Computed values

## cubic Co$_3$Cu$_4$YO$_{12}$ (Im-3, cubic)
r2SCAN+U results
net magnetization: 0.0 μB per atom

## orthorhombic CuRh$_5$Ti$_6$ (Immm, orthorhombic)
DFT-r2SCAN results
net magnetization: 0.0 μB per atom

## IrPd5 (Cmmm)
DFT-r2SCAN results
net magnetization: 0.2 μB per atom

## monoclinic NbTi$_3$O$_8$ (C2/m, monoclinic)
r2SCAN+U results
net magnetization: 0.0 μB per atom

## alpha-MnTe (P6$_3$/mmc, hexagonal)
r2SCAN+rVV10 results
net magnetization: 0.0 μB per atom

## tetragonal Cu$_2$YF$_8$ (I422, tetragonal)
DFT-r2SCAN results
net magnetization: 0.1 μB per atom

## tetragonal WZrBa$_2$O$_6$ (I4/mmm, tetragonal)
r2SCAN+U results
net magnetization: 0.0 μB per atom

## Sc11Ag4In9 (Cmmm)
DFT-r2SCAN results
net magnetization: 0.0 μB per atom

## LaPdF6 (P-1)
DFT-r2SCAN results
net magnetization: 0.0 μB per atom

## triclinic Rb$_2$IBr$_8$ (P-1, triclinic)
r2SCAN+rVV10 results
net magnetization: 0.0 μB per atom

## trigonal RuHfCaO$_6$ (P-31c, trigonal)
DFT-r2SCAN results
net magnetization: 0.2 μB per atom

## Ta4VTe4 (Pbam)
r2SCAN+rVV10 results
net magnetization: 0.0 μB per atom